First-principles data

aluminum indium gallium phosphide Al2In2GaP5 (Pm); r²SCAN+D3(BJ)-ATM (remark: doubtful: it includes the strain energy of another functional's geometry); mixing energy relative to In4GaP5 and Al4GaP5 in the R3m structure: 5.684 meV atom⁻¹